Task: estimate the DFT (PBEsol) result for a TiCoAl2(11-20) slab [No. 166] (slab thickness = 6.9 Å).
Answer: work function Φ 3.83 eV

Task: estimate the TM result for a (100) thin film of Au4Ag5In (thickness t ≈ 7 Å (ordered-cell indices), Li substitution at the outermost Ag sites).
Answer: work function Φ 3.62 eV

Q: What does DFT (PBEsol) give for a HfZrO(11-20) slab [No. 156] (slab thickness = 4.8 Å)?
A: The work function Φ is 3.22 eV.

Q: What does r2SCAN+D4+SOC give for a La3Cu2Zn(110) slab [No. 123] (slab thickness = 7.7 Å)?
A: The work function Φ is 2.95 eV.

Task: estimate the DFT-LDA result for the (100) surface of AuAg4In [Cmmm] (4.1 Å film) (remark: doubtful: the k-mesh, or the interpolation on it, may be too coarse).
Answer: work function Φ 4.68 eV

Task: estimate the DFT (PBEsol) result for a D1a WNi4(101) slab (slab thickness = 9.0 Å).
Answer: work function Φ 4.85 eV

Task: estimate the HISS+SOC result for a (010) thin film of Ca2PdAu (thickness t ≈ 9 Å (ordered-cell indices), Zn substitution at the outermost Au sites).
Answer: work function Φ 3.11 eV

Q: What does DFT-LDA give for a cubic Zr2C(001) slab (slab thickness = 9.3 Å)?
A: The work function Φ is 3.25 eV.

Q: What does SCAN+rVV10 give for an ordered Mg0.2Zn0.8Pt(101) slab [No. 123] (slab thickness = 8.5 Å)?
A: The work function Φ is 4.42 eV.

Task: estimate the r2SCAN meta-GGA result for a FeCo4Pt5(110) slab [No. 47] (slab thickness = 4.3 Å).
Answer: work function Φ 5.05 eV

Task: estimate the vdW-DF-C09 result for the (101) surface of CaTaIr [P4/nmm] (11.2 Å film).
Answer: work function Φ 3.33 eV

Q: What does HSE06 hybrid DFT give for the (111) surface of Pd2Ni6N [Fm-3m] (16.9 Å film)?
A: The work function Φ is 5.18 eV.

Q: What does DFT-LDA give for a (010) thin film of IrTe5 (approximately 8 Å thick, with Se on the outermost Te sites)?
A: The work function Φ is 5.23 eV.

Task: estimate the vdW-DF3-opt2 result for a BaRh2Zn2(100) slab [No. 139] (slab thickness = 4.5 Å).
Answer: work function Φ 3.67 eV

Task: estimate the DFT (PBEsol) result for a (11-20) thin film of Zr2InN (slab thickness of about 10 Å, surface indexed in the ordered cell).
Answer: work function Φ 3.40 eV

Q: What does MGGAC give for a Sc2PtSn(010) slab [No. 11] (slab thickness = 8.8 Å)?
A: The work function Φ is 3.87 eV.

Q: What does rev-vdW-DF2 give for a Na2PtS2(010) slab [No. 71] (slab thickness = 9.9 Å)?
A: The work function Φ is 4.83 eV.

Task: estimate the DFT (PBEsol) result for a MnPdS2(10-10) slab [No. 166] (slab thickness = 4.5 Å).
Answer: work function Φ 5.01 eV

Q: What does rev-vdW-DF2 give for the (110) surface of Mg3RhCu2 [P4/mmm] (6.6 Å film)?
A: The work function Φ is 4.26 eV.

Task: estimate the DFT (PBEsol) result for a (101) film of CrAl4 (about 12 Å thick ({215} on the underlying tetragonal axes), with Ga for the outermost Al).
Answer: work function Φ 4.39 eV

Q: What does r2SCAN meta-GGA give for a Rh2Co3(101) slab [No. 139] (slab thickness = 5.1 Å)?
A: The work function Φ is 4.59 eV.

Q: What does r2SCAN+SOC give for a Zr2Nb(100) slab [No. 129] (slab thickness = 8.3 Å)?
A: The work function Φ is 3.24 eV.

Task: estimate the DFT (PBEsol) result for Sb substituting for Se (next to 3 Ta) in a sheet of TaMoSe4 (1 in 24).
Answer: work function Φ 5.24 eV

Task: estimate the r2SCAN meta-GGA result for an Ag8In(100) slab [No. 139] (slab thickness = 8.7 Å).
Answer: work function Φ 4.20 eV